Within derived from Berry phases for the Born charges (r2SCAN), Gd<sub>2</sub>ZrO<sub>5</sub> (space group Cmcm) is found to have a maximum principal value of the zirconium Born effective charge tensor of 6.04 e.